When the reaction Si-H* + Hf(MeCp)2Me(OMe) → Si-Hf(MeCp)2(OMe)* + CH4 (ligand exchange on a hydrogen-ended surface) on H-terminated Si(100)-(2×1) with one H per dimer atom (periodic surface cell, 1.18 nm²) is calculated with ωB97M-V//r2SCAN+rVV10 (remark: not checked against measurements), the adsorption energy before reaction (negative if bound) is -0.81 eV, the reaction energy (from the separated reactants to the separated products) is -1.19 eV, the reaction energy (from the separated reactants to the separated products, at the best site found) is -1.41 eV and the reaction energy (from the separated reactants to the adsorbed products, before desorption) is -0.82 eV.
We ran r2SCAN meta-GGA on an O atom (bonded to 4 Ga; to 3 Ga without the defect; 3.63 Å from the defect) at interstitial H (charge -1; as H on metal; nearest metals Ga at 1.7 Å, Ga at 1.8 Å, Ga at 2.3 Å, Ga at 2.8 Å and In at 3.3 Å) in amorphous oxide of In and Ga in the atomic ratio 1:5 (remark: not checked against measurements; a learned potential made the glass; usually not the lowest form at this charge; without the cell's charged background, about 0.2 eV higher per unit of positive charge; with the core hole its sign may differ) and found that its initial-state O 1s binding-energy shift (relative to its element's mean in the defect-free film) is 0.09 eV and its initial-state O 1s binding-energy shift (relative to the same atom without the defect) is -0.25 eV.
When the reaction InOI(g) + e⁻ → InI(g) + O⁻(g) is calculated with r2SCAN-D4//ωB97X-D3(BJ) (remark: not checked against measurements), the thermochemical threshold energy at 0 K is 1.04 eV.
We ran r2SCAN+rVV10 on a lone Rh adatom at a step of W(110) whose edge runs along a close-packed row (remark: the slab's magnetism may be an artefact) and found that its distance to the nearest W atom (at the step's foot) is 2.47 Å, its Bader charge (at the step's foot) is -0.70 e and its magnitude of its Hirshfeld spin moment (at the step's foot) is 0.01 μB.
When P-for-Ti substitution at the (113) twin interface in TiSi₂ with the C54 structure (0.72 nm² of boundary area per solute atom, cell axes in order of increasing length a, b, c) is calculated with GGA-PBEsol (remark: not checked against measurements; the fracture surfaces are metastable), the Rice-Wang change in the work of separation per solute atom (negative if embrittling) (solute left where the cleavage finds it) is -0.91 eV.
When the aqueous reaction NH3 + In(OH)2(OIn(OH)2(H2O))(H2O) → In(OH)2(NH2)(H2O) + In(OH)3(H2O) (undissociated molecules at 1 mol/L in pure water, no explicit solvent) is calculated with PBE0-D3(BJ)/SMD//B3LYP-D4 (remark: checked against only a few measurements), the Gibbs energy of reaction at 25 °C is -2.0 kJ/mol.
We ran ωB97X-D3(BJ) on gaseous CHBrI⁻ (singlet, anion of: bromoiodomethyl radical) and found that its harmonic wavenumber (mode 1 of 6 in ascending order) is 127 cm-1, its harmonic wavenumber (mode 2 of 6 in ascending order) is 431 cm-1, its harmonic wavenumber (mode 3 of 6 in ascending order) is 475 cm-1, its harmonic wavenumber (mode 4 of 6 in ascending order) is 951 cm-1, its harmonic wavenumber (mode 5 of 6 in ascending order) is 1150 cm-1 and its harmonic wavenumber (mode 6 of 6 in ascending order) is 3000 cm-1.
When the transition state of the gas-phase abstraction Ir(MeCp)(cod) + OH → Ir(cyclo[CH2CH2CHCHCH2CHCHCH])(MeCp) + H2O (doublet path; cod: 1,5-cyclooctadiene) is calculated with ωB97X-D3(BJ), the C-H distance (breaking bond) is 1.18 Å, the C-H Mayer bond order (breaking bond) is 0.74, the O-H distance (forming bond) is 1.43 Å and the O-H Mayer bond order (forming bond) is 0.28.
When an O atom (bonded to 2 In and 2 Zn; 1.53 Å from the defect) at an O vacancy (charge +2; the missing O was bonded to 1 In and 3 Zn; nearest metals In at 2.0 Å, Zn at 2.0 Å, Zn at 2.3 Å, Zn at 3.1 Å and Zn at 3.2 Å) in low-density amorphous structure of InGaZnO₄ at 4.75 grams per cubic centimetre is calculated with r2SCAN meta-GGA (remark: such values missed their lab check; a learned potential made the glass), the quadrupole coupling C_Q of ¹⁷O is 2.90 MHz and the field-gradient asymmetry η is 0.55.
We ran transition-state theory on HSE06-D3(BJ)//r2SCAN+rVV10 on the reaction O-[C3H9Si]* + MoCl5 → O-MoCl4* + [C3H9Si]Cl at a full inhibitor layer of (dimethylamino)trimethylsilane (bound by SiMe3(NMe2) + H* → SiC3H9* + C2H7N; 2.7 per nm²), less one molecule per cell, on OH-terminated a-WO₃ (4.1 OH/nm²) as a model for tungsten native oxide (in-plane cell area 1.46 nm², pressure of the gas 10 Pa) (remark: not checked against measurements; an unconfirmed saddle; one patch of a glass that a learned potential made; other bonds change too; with estimated vibrations) and found that its log10 of the net rate per site in s⁻¹, ignoring competing reactions (250 °C) is -22.7, its log10 of the net rate per site in s⁻¹, ignoring competing reactions (400 °C) is -17.7 and its log10 of the net rate per site in s⁻¹, ignoring competing reactions (550 °C) is -14.5.
We ran r2SCAN-D4//ωB97X-D3(BJ) on gaseous TaI4⁻ (triplet, anion of: tantalum tetraiodide) (remark: the singlet is spin-contaminated, so the true gap is probably about twice this) and found that its electronic energy of the singlet relative to the triplet is 0.37 eV.
We ran r2SCAN meta-GGA on P21/c Hf₀.₅Zr₀.₅O₂ with 6.25% of the cations replaced by In and 6.25% by Ta (stress-free, Hf₁₄Zr₁₄In₂Ta₂O₆₄ SQS supercell, one configuration) (remark: not checked against measurements) and found that its shortest edge of the pseudocubic cell is 5.130 Å, its middle edge of the pseudocubic cell is 5.195 Å and its longest edge of the pseudocubic cell is 5.311 Å.